Simulation summary

With LAK ΔSCF on r²SCAN geometries, we obtain for an O atom (neighbours Ga at 1.92 Å (which has 5 O), In at 2.06 Å (5 O), In at 2.19 Å (5 O); 2.34 Å from the defect) at interstitial H (charge -1; as H on metal; nearest metals Zn at 1.6 Å, In at 1.9 Å, Zn at 2.4 Å, Zn at 2.5 Å and Ga at 2.9 Å) in amorphous phase of In-Ga-Zn-O with 2:1:3 cation stoichiometry (remark: not checked against measurements; a learned potential made the glass; usually not the lowest form at this charge; without the cell's charged background, about 0.2 eV higher per unit of positive charge) a core-level O 1s binding-energy shift (relative to its element's mean in the defect-free film) of -0.97 eV.
Calculations on a surface Hf atom (bonded to 5 O, and to O of the adsorbate; 0.8 Å below the adsorbate-free surface's top heavy atom) beside adsorbed atomic O on bare monoclinic HfO2(001) (coverage 0.95 per nm²) with r²SCAN+rVV10 (remark: the surface is metastable, as it has a lower form) yield a shortest bond length Hf-O of 2.02 Å, a longest bond length Hf-O of 2.19 Å and a bond length Hf-O (to the adsorbate) of 2.31 Å.
Calculations on a defect pair of a magnesium substitutional on silicon and an arsenic substitutional on silicon in 4H-SiC (space group P6$_{3}$mc, #186) (4H polytype, charge +1, spin 1, on the hexagonal site of Si and the quasi-cubic site of Si, about Cs symmetry) with HSE06 (remark: such values missed their lab check; not corrected for spin contamination) yield a zero-field splitting D (spin-spin part only) of 1663 MHz and a size of the zero-field splitting E (spin-spin part only) of 235 MHz.
Calculations on the band of the Si-O stretch of O bonded to Hf and Si (one mode per cell) at the reacting site before the step O-Hf(C5H5)(NMe2)(OH)* + H2O → O-Hf(C5H5)(OH)2* + HNMe2 (earlier: HfCp(NMe2)3 binds at O-H and loses NMe2 as HNMe2, then H2O replaces the grafted group's NMe2 with OH, releasing HNMe2) on alpha-cristobalite SiO$_{2}$ (101) surface carrying 4.9 × 10¹⁴ single silanols/cm² (1.6 nm² cell) with PBEsol (remark: such values missed their lab check in r2SCAN+rVV10) yield a harmonic wavenumber of 1011 cm-1.
Calculations on an O dangling bond (backed by one Ge) near the interface of GeO2 on Ge(111) (5.3 Å into the amorphous GeO2 from interface 2) with HSE06 (remark: one site in one model) yield a net spin moment (charge state 0) of 1 μB, a length of the O atom's shortest bond, to Ge (charge state 0) of 1.773 Å, an intrinsic atomic orbital (IAO) charge of the O atom (charge state 0) of -0.43 e and a largest Hirshfeld spin of one atom, on O (charge state 0) of 0.91 μB.
Calculations on gaseous SnCl3(OtBu) (name: (tert-butoxo)trichlorotin) with G0W0@ωB97X-D3(BJ)//ωB97X-D3(BJ) (remark: not checked against measurements) yield a binding energy of occupied level 14 (counted from the highest, with levels of like energy grouped) of 17.1 eV, a binding energy of occupied level 15 (counted from the highest, with levels of like energy grouped) of 19.1 eV, a binding energy of occupied level 16 (counted from the highest, with levels of like energy grouped) of 22.9 eV, a binding energy of occupied level 17 (counted from the highest, with levels of like energy grouped) of 25.1 eV, a binding energy of occupied level 18 (counted from the highest, with levels of like energy grouped) of 25.3 eV and a binding energy of occupied level 19 (counted from the highest, with levels of like energy grouped) of 25.8 eV.
Calculations on an In atom (with a share of the trapped electrons; neighbours O at 2.13, 2.20, 2.22 and 2.29 Å; nearest metal In at 2.85 Å; 2.49 Å from the defect) at interstitial H (charge -1; as a hydroxyl; nearest metals Zn at 2.5 Å, In at 2.5 Å, Zn at 2.6 Å, In at 2.7 Å and Zn at 2.7 Å) in amorphous oxide of In and Zn in the atomic ratio 1:3 with r²SCAN (remark: a learned potential made the glass; it may ionize in a larger cell; metals trap two of the electrons, and in HSE06 such forms are almost never as stable as charge +1) yield a gain of s electrons in the atom's sphere (relative to the same atom without the defect) of 0.09.
Calculations on polar orthorhombic (Pca21) ZrO2 with La on 3.12% of the cation sites and V on 3.12% of the cation sites (stress-free, one quasi-random Zr30LaVO64 cell, lowest unconstrained path found for polarization reversal in 32 formula units) with LDA (remark: not checked against measurements) yield a switching barrier of 10.9 meV per formula unit.